First-principles data

crystal & method & remark & standard reduction potential vs SHE [V] \\
\hline
the aqueous half-reaction [Sn(OH)5(H2O)]⁻ + 2 H⁺ + 2 e⁻ ⇌ [Sn(OH)3]⁻ + 3 H2O & r2SCAN-D4/SMD//B3LYP-D4 with no outer waters & the same calculation in ωB97M-V/SMD missed its lab check; the method's mean absolute error on like measurements is 0.26 V & 0.16 \\